When HgI (I4/mmm) is calculated with HSE06+D3, the density is 7.294 g/cm³, the mean distance to the nearest neighbour is 2.678 Å, the lattice constant c is 11.70 Å and the mean distance from the I site to its first shell of neighbours is 2.732 Å. In the lab, it shows a density of 7.75 g/cm³ (specific gravity) and a = 4.92, c = 11.6 Å (moschelite).
We ran rev-vdW-DF2 on PbZn3Te4 (P-43m) and found that its volume is 34.1 Å³/atom.
When TaAlSn (Imma) is calculated with DFT (PBEsol), the bulk modulus is 102 GPa.
We ran GLLB-SC on GaAl2P2As (P3m1) (+2.25% biaxial strain in the (0001) plane, other dimensions held) and found that its calculated band gap is 2.23 eV.